Formula & Case & Theory & Remark & Result \\
\hline
free-standing (210)-cut slab of Pbca TiO2 (brookite) containing 4 layers of metal atoms & indexed with a = 9.2 Å, b = 5.4 Å, c = 5.1 Å, coverage of 4 HF per 73 Å² on each surface & LDA on r2SCAN+rVV10 geometries & not checked against measurements; sensitive to the arrangement of H & size of the vacuum-level shift from one face to the other 0.00 eV \\
free-standing fluorite-type CeO2 (Fm-3m) nanosheet with (100) faces and 6 cation layers & after adsorption of 1 HCl per 29 Å² on each of the two surfaces & r2SCAN+rVV10 & not checked against measurements; sensitive to the arrangement of H & size of the vacuum-level shift from one face to the other 0.00 eV; shift in bulk-based ionization potential from the bare-slab value (averaged over both surfaces) 0.65 eV \\